## In2AlP2As in Cm
DFT-r2SCAN results
mean electron mass: 0.10 electron masses

## carbon disulphide in P42/mnm, under an applied pressure of 4 GPa
HSE06+BSE results
binding energy of the lowest direct exciton: 1.086 eV
energy of the lowest bright exciton: 2.242 eV

## Bi2AlS4I in C2/m
DFT-PBEsol results
volume: 25.4 Å³ per atom

## Fe2Co5Ni in I4/mmm
EAM (force field) results
remark: without LO-TO splitting
top optical phonon: 311 cm⁻¹